optB86b-vdW gives trigonal Ba₅Na₄Pb₂Sb₄ (P3̄m1, trigonal) a ρ of 5.38 g cm⁻³, an E_compound − E_competing phases of 40 meV atom⁻¹ and a Fermi-level density of states of 0.04 per eV per atom.
HSE06, on the structure from r2SCAN+U, of the electrons alone, at long wavelengths gives rhombohedral CaFe₂Na₃O₁₂P₃ (R3̄c, rhombohedral) a RI of 1.646 and a Δn of 0.002.
r2SCAN+rVV10 gives HgP2 (I4122) a magnetic moment of 0.00 Bohr magnetons per atom.
DFT-r2SCAN gives rhombohedral LiMo₃N₄ (R3m, rhombohedral) an Allen–Dynes logarithmic average frequency of 36.9 meV, a r2SCAN London penetration depth λL in the clean limit of 89 nm, a ξ_clean (r²SCAN) of 32 nm, a relative width of the superconducting gap distribution on the Fermi surface (r2SCAN functional) of 58 % and a r2SCAN-calculated λ × mean-squared phonon energy of 1367 meV².
DFT-r2SCAN predicts that the cubic O₆TeTl₂W (100) surface (P2₁3, cubic) (remark: perhaps lowered by a distortion) has an E_surf of 0.27 J/m².
DFT-r2SCAN predicts that the tetragonal HfO₆Ta₂ (100) surface (P4₂/mnm, tetragonal) has an E_surf of 0.93 J/m².
DFT-r2SCAN gives trigonal Li₄N₇Zr₅ (P3̄m1, trigonal) a formation energy of -1.54 eV per atom.
DFT-r2SCAN gives LaBiMgSiO6 (R3) a formation energy of -2.76 eV per atom.
DFT-r2SCAN predicts that Na4ScAs (P4/nmm) has a ρ of 1.80 g cm⁻³, an E_compound − E_competing phases of 60 meV atom⁻¹, a cohesive energy (E_coh) of 2.34 eV per atom and a Fermi-level density of states of 0.48 per eV per atom.
the Bethe-Salpeter equation (on r2SCAN's bands, from G0W0's gap) predicts that rhombohedral barium fluorotitanate (BaTiF₆) (R3̄m, rhombohedral) (gap: G0W0) has a calculated optical gap (first bright exciton, based on the G₀W₀ band gap) of 6.35 eV.
DFT-r2SCAN gives the (0001) surface plane of rhombohedral nickelic oxide (Ni₂O₃) (R3̄c, rhombohedral) a valence band maximum below the vacuum level of 5.39 eV.
strained cells' levels (r2SCAN, without spin-orbit coupling) predicts that monoclinic Ca₂Ni₃O₈ (C2/m, monoclinic) (temperature: 600, bands: hse06, carriers: holes, doping: 19) has a hole deformation potential of 1.2 eV.
DFT-HSE06 predicts that monoclinic FGaO₄V₂ (C2/m, monoclinic) (temperature: 300) (remark: without scattering by spins, k-mesh untested) has a κph at room temperature along the most thermally conductive direction, from the BTE at the HSE06 level of 32.69 W m⁻¹ K⁻¹, a directionally averaged lattice thermal conductivity κL of the isotopically pure crystal at room temperature from the HSE06 phonon BTE of 17.08 W m⁻¹ K⁻¹, a lattice thermal conductivity along the a axis at room temperature from the Boltzmann transport equation with HSE06 of 9.41 W m⁻¹ K⁻¹, a lattice thermal conductivity κb at room temperature from HSE06 BTE calculations of 32.69 W m⁻¹ K⁻¹ and a lattice thermal conductivity along the c axis at room temperature (BTE, HSE06) of 8.71 W m⁻¹ K⁻¹.
r2SCAN+rVV10 gives orthorhombic ordered SiTe₀.₅S₁.₅ (P222₁, orthorhombic) a magnetic moment of 0.00 Bohr magnetons per atom.
DFT-r2SCAN predicts that TaO2 (Pca21) (remark: the magnetic order is undecided) has a magnetic moment of 0.00 Bohr magnetons per atom.
DFT-r2SCAN predicts that Co3P (P4/nmm) has a B0 of 227 GPa.